Calculated properties

Q: What does DFT-PBEsol give for the (100) surface of PtNi$_5$ (space group C2/m) (18.4 Å slab)?
A: The surface energy γ is 2.46 J/m^2.